First-principles data

Cr2MoAu12 (space group I4/m)
functional: r2SCAN-L
remark: doubtful: it includes the strain energy of another functional's geometry
mixing enthalpy with respect to I4/m CrAu4 and I4/m MoAu4: -22.44 meV/atom

CrMo2Au12 (space group I4/m)
functional: PET-OMat-S (machine-learned potential)
mixing enthalpy with respect to I4/m CrAu4 and I4/m MoAu4: -6.217 meV/atom